hydroxylated α-Al2O3(0001) slab carrying 15.3 bridging OH groups per square nanometer of surface, Cl atom (in ClTi; bonded to Ti) of the adsorbed product of the step O-H* + (O)2TiCl2* → (O)3TiCl* + HCl (earlier: TiCl4 binds at O-H and loses Cl as HCl, then the grafted group loses Cl as HCl to another O-H), coverage 0.73 per nm² by PBEsol ΔSCF on r2SCAN+rVV10 geometries (remark: not checked against measurements; the product may have lower forms) → Cl 2p3/2 BE shift (reference: Cl attached to Ti in TiCl4 vapor) -3.12 eV
amorphous HfO2 with 6.7 F per nm², Cl atom (bonded to Zr) of intact adsorbed ZrCl4, coverage 0.84 per nm² by PBEsol ΔSCF on r2SCAN+rVV10 geometries (remark: not checked against measurements; one small patch, and a learned potential made the glass; the surface is metastable, as it has a lower form; a bond of the surface opens) → Cl 2p3/2 BE shift (reference: Cl attached to Zr in ZrCl4 vapor) -1.29 eV